Calculated properties

| Formula | Symmetry | Case | Theory | Result |
|---|---|---|---|---|
| CuV2Te4 | Pm | - | DFT (r2SCAN) | bulk modulus 51 GPa |
| Li5MoO5 | C2/m | - | r²SCAN+DMFT at 600 K with no U on the anions, paramagnetic | energy of the lowest-lying plasmon mode within DMFT (polarisation-averaged or polarised along the best-conducting direction) 1.13 eV |
| CsSbAsS$_4$ | P-1 | - | r²SCAN+rVV10 | bulk modulus 19 GPa |
| InMg$_2$SbO$_6$ | R3 | - | DFT (r2SCAN) | atomic volume 11.2 Å^3/atom |
| V$_2$Cu$_2$CaO$_8$ | P2$_1$/c | - | r²SCAN+U | mass density 3.89 g/cm³; formation energy with respect to competing phases 17 meV atom⁻¹ |
| SnPb$_4$TeS$_4$ | R3m | (0001) face | r²SCAN+rVV10 | surface formation energy 0.40 J m-2 |
| ordered Mg$_{0.75}$Zn$_{0.25}$S | P-43m | - | DFT (r2SCAN) | atomic volume 21.8 Å^3/atom |
| Ni$_2$MgLaGe$_2$ | P-3m1 | - | DFT (r2SCAN) | mass density 6.69 g/cm³; formation energy with respect to competing phases 14 meV atom⁻¹; E$_{coh}$ 4.39 eV per atom; electronic DOS g(E$_F$) 0.63 per eV per atom |